{"compound": "otherwise H-covered 3C-SiC(001)-2×1", "system": "reaction C2H2(g) → C2H2* (addition to dangling bonds; one C atom bonds to each site) at the two atoms of one dimer (bare Si and bare Si), slab model with a 1.52 nm² lateral cell", "method": "rev-vdW-DF2//r²SCAN+rVV10", "remark": "not checked against measurements; its electronic state is in doubt; one of the step's bonds has already formed", "adsorption energy before reaction (negative if bound) [eV]": -0.94}
{"compound": "gas-phase reaction MoEt6 + NH3 → MoEt5(NH2) + C2H6", "method": "transition-state theory on r²SCAN-D4//PBE0-D3(BJ)", "remark": "not checked against measurements; the barrier from the reactants' complex may be much higher", "log10 of the pseudo-first-order rate coefficient (s⁻¹) at 200 °C under 100 Pa of the co-reactant": -7.7, "log10 of the pseudo-first-order rate coefficient (s⁻¹) at 300 °C under 100 Pa of the co-reactant": -5.9, "log10 of the pseudo-first-order rate coefficient (s⁻¹) at 400 °C under 100 Pa of the co-reactant": -4.6}
{"compound": "N2 adsorbed on the (111) facet of CoSi2 with Si as the terminating layer", "method": "rev-vdW-DF2", "ΔZPVE on adsorption [eV]": 0.02, "Bader charge on the adsorbate (net) [e]": -0.03, "ΔΦ upon adsorption (1 adsorbate per 1.12 nm²) [eV]": -0.01, "upper end of the adsorbate's harmonic vibrational spectrum [cm⁻¹]": 2345}
{"compound": "Co at the Σ11 (113)[1-10] STGB in fcc Rh", "system": "dopant on Rh site, 8.35 dopant atoms/nm²", "method": "PBEsol + Landauer transport", "remark": "the same calculation in r2SCAN missed its lab check on pure metals' clean boundaries; what a magnetic solute adds depends strongly on the functional; may not be converged", "RA_↑ [fΩ m²]": 0.676, "specific resistance for spin-down electrons [fΩ m²]": 0.716}
{"compound": "diamond cubic Si", "space_group": "Fd-3m", "system": "Pt on Si's site next to interstitial O, charge +1, spin 1/2, about Cs symmetry, nucleus: O with 2 Si at 1.61 to 1.62 Å, part of the defect, 2.99 Å from the atom with the most spin", "method": "HSE06", "remark": "probably depends on the cell's size", "Fermi contact hyperfine coupling a_iso of ¹⁷O [MHz]": -11.0, "anisotropic ¹⁷O hyperfine coupling constant b (A∥ = a + 2b) [MHz]": -0.21, "oxygen-17 quadrupole coupling constant (QCC) [MHz]": -5.23, "asymmetry parameter η": 0.29, "atomic spin population (Voronoi partitioning) [electrons]": 0.007, "spin-up minus spin-down s occupation in the atom's PAW sphere [electrons]": 0.001}
{"compound": "SiOC(CH3)(CHC(CH3)(O))* on Mo(110)", "method": "rev-vdW-DF2", "remark": "this method missed its lab check; some starts fell apart, so it may be short-lived", "energy of formation from CH4(g), H2O(g), SiH4(g) and H2(g) [eV]": 2.07}
{"compound": "chlorine adatom on the silicon-terminated TaSi2(10-12) surface", "method": "detailed balance with unit sticking on r²SCAN+rVV10//rev-vdW-DF2", "remark": "the same calculation in rev-vdW-DF2 missed its lab check on binding energies", "log10(k_des/s⁻¹) at 200 °C": -24.7, "log10(k_des/s⁻¹) at 300 °C": -17.9, "log10(k_des/s⁻¹) at 400 °C": -13.1}
{"compound": "the gas-phase dissociative electron attachment e⁻ + InMe2(iPr) → InMe(iPr)⁻ + CH3", "method": "CCSD(T)//ωB97X-D3(BJ)", "remark": "not checked against measurements", "reaction threshold energy from thermochemistry at 0 K [eV]": 1.31}
{"compound": "hexane adsorbed on bare Cu(111)", "system": "0.67 intact molecules per nm²", "method": "r²SCAN+rVV10", "remark": "this method missed its lab check", "ΔE_ads (negative means binding) [eV]": -0.77}
{"compound": "the aqueous cleavage of the Si-O bond of Si(OH)2F-OSi(OH)3 (a cluster model of SiO2) by OH⁻ with N(CH3)4⁺", "system": "3 further explicit waters, etchant at 1 mol/L, its parts already together, associative path", "method": "ωB97M-V/SMD//B3LYP-D4", "remark": "this method missed its lab check", "electronic energy ΔE of the prereaction complex referenced to the free reactants [kJ mol⁻¹]": -134.3, "ΔE_elec of TS1 (Si–O formation, H transfer) vs. separated reactants [kJ mol⁻¹]": -95.4, "E_elec rel. to isolated reactants (INT, adduct) [kJ mol⁻¹]": -136.6, "electronic energy ΔE of the second TS (rupture of the Si–O bond) measured from the separated reactants [kJ mol⁻¹]": -96.4, "ΔEel(separated reactants → product complex) [kJ mol⁻¹]": -112.7}
{"compound": "gaseous Ru(CH3NC(CH3)NCH2)(Me-amd)(CO)2", "system": "Me-amd: N,N'-dimethylacetamidinate", "method": "ωB97X-D3(BJ)", "permanent dipole moment [D]": 3.60}
{"compound": "ZrO2, antipolar o-phase (Pbca), Si on 3.12% of cation sites, 1.56% of O sites vacant and uncompensated", "system": "fully relaxed, single Zr31SiO63 SQS", "method": "PBEsol", "remark": "not checked against measurements", "shortest axis of the pseudocubic unit cell [Å]": 5.016, "length of the middle pseudocubic axis [Å]": 5.082, "longest cell edge in the pseudocubic setting [Å]": 5.251}